First-principles data

Au1 Ga1 Ni1 (Cmcm); r²SCAN; plasma energy ħω_p 5.40 eV; Fermi velocity vF (rms) 6.30 ×10⁵ m/s; λ × ρ0 11.5 ×10⁻¹⁶ Ω m²; minimum unscreened plasma frequency 4.68 eV; max. plasma freq. 5.74 eV; figure of merit ρλ along the optimal transport axis 9.01 ×10⁻¹⁶ Ω m²
Co1 Mn7 (Im3̄m); r²SCAN; plasma energy ħω_p 4.21 eV; Fermi velocity vF (rms) 3.29 ×10⁵ m/s; λ × ρ0 10.1 ×10⁻¹⁶ Ω m²; current spin polarization 15 %
Fe5 Si1 (Cmmm); r²SCAN; plasma energy ħω_p 5.06 eV; Fermi velocity vF (rms) 4.51 ×10⁵ m/s; λ × ρ0 10.3 ×10⁻¹⁶ Ω m²; minimum unscreened plasma frequency 4.60 eV; max. plasma freq. 5.42 eV; figure of merit ρλ along the optimal transport axis 8.96 ×10⁻¹⁶ Ω m²
Al2 Ni9 Ta1 (P4/mmm); r²SCAN; plasma energy ħω_p 2.44 eV; Fermi velocity vF (rms) 2.33 ×10⁵ m/s; λ × ρ0 26.1 ×10⁻¹⁶ Ω m²; minimum unscreened plasma frequency 2.05 eV; max. plasma freq. 2.61 eV; figure of merit ρλ along the optimal transport axis 22.3 ×10⁻¹⁶ Ω m²
As5 Y4 Zr1 (I4/m); r²SCAN; plasma energy ħω_p 3.28 eV; Fermi velocity vF (rms) 6.89 ×10⁵ m/s; λ × ρ0 31.7 ×10⁻¹⁶ Ω m²; minimum unscreened plasma frequency 3.20 eV; max. plasma freq. 3.45 eV; figure of merit ρλ along the optimal transport axis 29.1 ×10⁻¹⁶ Ω m²
Pd5 Te2 (C2/c); r²SCAN; plasma energy ħω_p 3.06 eV; Fermi velocity vF (rms) 4.25 ×10⁵ m/s; λ × ρ0 23.1 ×10⁻¹⁶ Ω m²; minimum unscreened plasma frequency 2.96 eV; max. plasma freq. 3.13 eV; figure of merit ρλ along the optimal transport axis 22.1 ×10⁻¹⁶ Ω m²
Hf1 S2 Sn1 (R3̄m); r²SCAN; plasma energy ħω_p 5.33 eV; Fermi velocity vF (rms) 7.47 ×10⁵ m/s; λ × ρ0 13.9 ×10⁻¹⁶ Ω m²; minimum unscreened plasma frequency 3.61 eV; max. plasma freq. 6.01 eV; figure of merit ρλ along the optimal transport axis 11.4 ×10⁻¹⁶ Ω m²
Sn3 Sr2 Zn1 (Cm); r²SCAN; plasma energy ħω_p 1.94 eV; Fermi velocity vF (rms) 4.04 ×10⁵ m/s; λ × ρ0 57.8 ×10⁻¹⁶ Ω m²; minimum unscreened plasma frequency 1.41 eV; max. plasma freq. 2.21 eV; figure of merit ρλ along the optimal transport axis 45.4 ×10⁻¹⁶ Ω m²
Fe1 La1 Ni2 (P6₃/mmc); r²SCAN; plasma energy ħω_p 2.48 eV; Fermi velocity vF (rms) 2.39 ×10⁵ m/s; λ × ρ0 21.1 ×10⁻¹⁶ Ω m²; minimum unscreened plasma frequency 1.22 eV; max. plasma freq. 2.91 eV; figure of merit ρλ along the optimal transport axis 15.7 ×10⁻¹⁶ Ω m²
C2 K2 O6 Tl1 (C2/m); r²SCAN; plasma energy ħω_p 2.20 eV; Fermi velocity vF (rms) 5.68 ×10⁵ m/s; λ × ρ0 57.3 ×10⁻¹⁶ Ω m²; minimum unscreened plasma frequency 0.24 eV; max. plasma freq. 3.79 eV; figure of merit ρλ along the optimal transport axis 19.3 ×10⁻¹⁶ Ω m²
Fe2 Np1 Si2 (I4/mmm); r²SCAN; plasma energy ħω_p 2.26 eV; Fermi velocity vF (rms) 2.68 ×10⁵ m/s; λ × ρ0 26.8 ×10⁻¹⁶ Ω m²; minimum unscreened plasma frequency 2.18 eV; max. plasma freq. 2.40 eV; figure of merit ρλ along the optimal transport axis 23.0 ×10⁻¹⁶ Ω m²
CoBe12 (I4/mmm); r²SCAN; plasma energy ħω_p 3.76 eV; Fermi velocity vF (rms) 5.36 ×10⁵ m/s; λ × ρ0 20.1 ×10⁻¹⁶ Ω m²; minimum unscreened plasma frequency 3.55 eV; max. plasma freq. 4.13 eV; figure of merit ρλ along the optimal transport axis 19.0 ×10⁻¹⁶ Ω m²
Mn2 Ti6 V1 (C2/m); r²SCAN; plasma energy ħω_p 2.72 eV; Fermi velocity vF (rms) 2.12 ×10⁵ m/s; λ × ρ0 15.3 ×10⁻¹⁶ Ω m²; minimum unscreened plasma frequency 1.35 eV; max. plasma freq. 4.23 eV; figure of merit ρλ along the optimal transport axis 6.56 ×10⁻¹⁶ Ω m²
Ba5SrAg4 (C2/m); r²SCAN; plasma energy ħω_p 2.07 eV; Fermi velocity vF (rms) 3.34 ×10⁵ m/s; λ × ρ0 42.3 ×10⁻¹⁶ Ω m²; minimum unscreened plasma frequency 1.50 eV; max. plasma freq. 2.46 eV; figure of merit ρλ along the optimal transport axis 33.5 ×10⁻¹⁶ Ω m²
Al1 Cr4 Nb5 (P4/mmm); r²SCAN; plasma energy ħω_p 3.41 eV; Fermi velocity vF (rms) 3.43 ×10⁵ m/s; λ × ρ0 16.0 ×10⁻¹⁶ Ω m²; minimum unscreened plasma frequency 1.65 eV; max. plasma freq. 4.01 eV; figure of merit ρλ along the optimal transport axis 11.9 ×10⁻¹⁶ Ω m²
La2Pd4SnSi3 (P-4m2); r²SCAN; plasma energy ħω_p 4.72 eV; Fermi velocity vF (rms) 5.40 ×10⁵ m/s; λ × ρ0 12.8 ×10⁻¹⁶ Ω m²; minimum unscreened plasma frequency 3.34 eV; max. plasma freq. 5.28 eV; figure of merit ρλ along the optimal transport axis 10.4 ×10⁻¹⁶ Ω m²
Ba1 La2 Zn3 (P4/mmm); r²SCAN; plasma energy ħω_p 3.60 eV; Fermi velocity vF (rms) 4.64 ×10⁵ m/s; λ × ρ0 19.5 ×10⁻¹⁶ Ω m²; minimum unscreened plasma frequency 3.33 eV; max. plasma freq. 3.72 eV; figure of merit ρλ along the optimal transport axis 17.4 ×10⁻¹⁶ Ω m²
LaPdPb (P-62m); r²SCAN; plasma energy ħω_p 2.17 eV; Fermi velocity vF (rms) 3.87 ×10⁵ m/s; λ × ρ0 41.3 ×10⁻¹⁶ Ω m²; minimum unscreened plasma frequency 1.81 eV; max. plasma freq. 2.76 eV; figure of merit ρλ along the optimal transport axis 25.2 ×10⁻¹⁶ Ω m²
Fe1 P1 Ru1 (P4/nmm); r²SCAN; plasma energy ħω_p 2.15 eV; Fermi velocity vF (rms) 2.57 ×10⁵ m/s; λ × ρ0 29.7 ×10⁻¹⁶ Ω m²; minimum unscreened plasma frequency 1.78 eV; max. plasma freq. 2.31 eV; figure of merit ρλ along the optimal transport axis 25.1 ×10⁻¹⁶ Ω m²
Sn5 Y6 (Ibam); r²SCAN; plasma energy ħω_p 1.55 eV; Fermi velocity vF (rms) 2.09 ×10⁵ m/s; λ × ρ0 48.9 ×10⁻¹⁶ Ω m²; minimum unscreened plasma frequency 1.33 eV; max. plasma freq. 1.65 eV; figure of merit ρλ along the optimal transport axis 45.4 ×10⁻¹⁶ Ω m²
Ag3 Ba1 Mg9 (C2/m); r²SCAN; plasma energy ħω_p 4.30 eV; Fermi velocity vF (rms) 5.78 ×10⁵ m/s; λ × ρ0 16.8 ×10⁻¹⁶ Ω m²; minimum unscreened plasma frequency 4.04 eV; max. plasma freq. 4.72 eV; figure of merit ρλ along the optimal transport axis 14.9 ×10⁻¹⁶ Ω m²
PdCu5Zn4 (C2/m); r²SCAN; plasma energy ħω_p 7.72 eV; Fermi velocity vF (rms) 10.0 ×10⁵ m/s; λ × ρ0 8.58 ×10⁻¹⁶ Ω m²; minimum unscreened plasma frequency 7.28 eV; max. plasma freq. 8.09 eV; figure of merit ρλ along the optimal transport axis 7.84 ×10⁻¹⁶ Ω m²
Cu1 Ga1 Pd1 (C2/m); r²SCAN; plasma energy ħω_p 6.91 eV; Fermi velocity vF (rms) 8.73 ×10⁵ m/s; λ × ρ0 9.71 ×10⁻¹⁶ Ω m²; minimum unscreened plasma frequency 5.60 eV; max. plasma freq. 7.77 eV; figure of merit ρλ along the optimal transport axis 8.42 ×10⁻¹⁶ Ω m²
B5 Ca2 Fe3 (C2); r²SCAN; plasma energy ħω_p 1.00 eV; Fermi velocity vF (rms) 1.52 ×10⁵ m/s; λ × ρ0 80.5 ×10⁻¹⁶ Ω m²; minimum unscreened plasma frequency 0.84 eV; max. plasma freq. 1.13 eV; figure of merit ρλ along the optimal transport axis 70.3 ×10⁻¹⁶ Ω m²